Computed values

Compound & Symmetry & System & Method & Remark & Result \\
\hline
HZO (HfZrO4) & Cmmm, #65 & S_{O}, at the 4j Wyckoff position with 2 Hf and 1 Zr nearest neighbors averaging 2.10 Å, under the most favorable growth conditions for the defect, Δμ_S = -0.11 eV and Δμ_O = -2.95 eV with respect to the pure elements & r²SCAN with HSE06 band edges & the host itself is unstable; the chemical potentials are unsure; not checked against measurements & formation energy E_f of the defect with charge +2 for a Fermi level at the top of the valence band -1.26 eV \\
Se vacancy with added H near the interface of amorphous Al2O3 on monolayer WSe2 & - & within 1L WSe2, 1.6 Å away from interface no. 1 & r²SCAN+rVV10 & one site in one model; the passivant doesn't stay bonded at the defect; the defect moves or rebonds away from this site; its depth differs with its charge; this method missed its lab check & relaxed O-H bond length, charge +1 0.963 Å; ω_e of the O-H stretch, charge state +1 3794 cm^-1; anharmonic O-H stretch wavenumber, charge state +1 3621 cm^-1; harmonic vibrational frequency of the O-D stretch, charge +1 2762 cm^-1; anharmonic O-D stretch wavenumber at charge state +1 2669 cm^-1 \\
monoclinic hafnium oxide & - & W_{Hf}–V_{O}, charge +1, spin 1/2, on the O site with 4 Hf at a mean 2.20 Å, about C1 symmetry, nucleus: Hf with 7 O at 2.04 to 2.23 Å, 3.38 Å from the atom with the most spin & r²SCAN on HSE06 geometries & - & spin-up minus spin-down electron count in the atom's Voronoi cell 0.009 electrons \\
a-In–Ga–Zn–O with cation ratio In:Ga:Zn = 1:3:2 & - & O atom (of those within 4 Å) whose 1s level changes most at interstitial H (charge -1) & r2SCAN & such values missed their lab check; a learned potential made the glass; some sites aren't minima in HSE06; some sites include a lasting rearrangement of the glass; most sites probably have a lower form & average absolute quadrupolar coupling constant C_Q of O-17, 3 sites bonded to 1 In, 2 Ga and 1 Zn 2.22 MHz; average absolute quadrupolar coupling constant C_Q of O-17, 6 sites bonded to 1 In, 1 Ga and 1 Zn 4.26 MHz; average absolute quadrupolar coupling constant C_Q of O-17, 4 sites bonded to 1 In, 1 Ga and 2 Zn 2.83 MHz \\